First-principles data

Cd2Zn3S3Te2 (space group #160) by PBE (remark: doubtful) -> C44 16.88 GPa, VRH Poisson's ratio 0.351, longitudinal wave speed cL in a polycrystal 3.782 km/s, shear sound speed (polycrystalline) 1.810 km/s, ΘD (elastic) 204.2 K
ScNbC2 (space group #166) by SevenNet-l3i5 (machine-learned potential) -> C44 146.2 GPa